Computed values

## bare Mo(110) surface, reaction AlEt3 → AlEt2* + Et* (AlEt3 = triethylaluminium) at a full inhibitor layer of aniline (bound by aniline → C6H6N* + ½ H2; 2.6 per nm²), less one molecule per cell,, 1.54 nm² cell
r2SCAN+rVV10 results
remark: an unconfirmed saddle
Bader charge on the reacting Mo atom in the transition state: 0.23 e
Bader charge on the reacting Al atom in the transition state: 1.61 e
Bader charge on the reacting C atom in the transition state: -0.41 e